First-principles data

Task: estimate the r²SCAN result for CaMgAg5 (I-4m2).
Answer: crystal density 7.24 g/cm3, energy relative to competing phases 2 meV per atom, cohesive energy 2.79 eV per atom and D(EF) 0.31 per eV per atom

Q: What does r²SCAN give for Ba4Pt3Si16P4 (P-43n)?
A: The formation enthalpy is -0.49 eV per atom.

Q: What does r²SCAN give for In (P63/mmc)?
A: The net magnetic moment μ is 0.00 μB/atom.

Task: estimate the r2SCAN+U result for Fe3RuO6 (No. 146).
Answer: crystal density 5.84 g/cm3 and energy relative to competing phases 80 meV per atom

Q: What does r²SCAN give for the (017) surface of YbBe8As2P4 (No. 71)?
A: The γ_surf is 0.53 J m⁻².

Task: estimate the HSE06, on the structure from r2SCAN result for Li2WO4 (No. 13).
Answer: electronic contribution to the relative permittivity at the HSE06 level 3.54

Q: What does r²SCAN give for Mo3C2H (Immm)?
A: The bulk modulus B is 294 GPa.

Q: What does r²SCAN give for A15 Ta3Sn?
A: The shear modulus μ is 39 GPa and the elastic modulus is 110 GPa.

Task: estimate the Boltzmann equation in PET-OMat, on a structure that the potential relaxed and DFT didn't result for NiPd4O5 (P42/m) (temperature: 300).
Answer: average phonon thermal conductivity at 300 K from Boltzmann transport with an ML potential 43.75 W/(m·K), κph at 300 K along the most thermally conductive direction, from the BTE using a machine learning potential (MLP) 48.69 W/(m·K), lowest principal lattice thermal conductivity (LTC) at 300 K from a phonon BTE calculation with a machine learning potential (MLP) 41.28 W/(m·K), ratio of largest to smallest principal lattice thermal conductivity at 300 K from the phonon Boltzmann equation with a machine-learnt potential 1.18, average isotopically pure lattice thermal conductivity at 300 K (BTE, machine-learning potential) 47.80 W/(m·K) and average phonon linewidth-to-frequency ratio at 300 K from the Boltzmann transport equation with a machine-learned interatomic potential 0.45 %

Q: What does GGA-PBEsol give for Sr2OsC2 (Pnma)?
A: The crystal density is 6.54 g/cm3, the energy relative to competing phases is 85 meV per atom and the D(EF) is 0.34 per eV per atom.

Task: estimate the r²SCAN result for ScHf3 (P63/mmc).
Answer: bulk modulus B 95 GPa

Task: estimate the r²SCAN result for CsHgAlSe3 (No. 15).
Answer: calculated band-gap energy 2.31 eV

Q: What does r²SCAN give for the (0001) surface of Mg4Ta2WO12 (R-3)?
A: The γ_surf is 1.14 J m⁻².

Q: What does r²SCAN give for AlWSiON3 (No. 156)?
A: The net magnetic moment μ is 0.00 μB/atom.

Task: estimate the r²SCAN result for SrNb2Se4 (No. 57) (temperature: 300).
Answer: lattice thermal conductivity along the most conductive direction at 300 K (BTE, r2SCAN) 6.27 W/(m·K), κL (avg., isotopically pure, 300 K, r2SCAN-BTE) 4.84 W/(m·K), 4-phonon to total scattering rate ratio for heat-carrying modes (phonon BTE, r2SCAN, 300 K) 3.0 %, phonon mean free path at 50% cumulative lattice thermal conductivity at 300 K (BTE, r2SCAN) 59.7 nm, aa component of the lattice thermal conductivity tensor at 300 K (BTE with r2SCAN force constants) 6.27 W/(m·K) and lattice thermal conductivity along the b axis at 300 K (BTE, r2SCAN) 2.27 W/(m·K)

Task: estimate the r²SCAN result for Cs4Pb3Sn (No. 218).
Answer: volume per atom 51.0 Å3/atom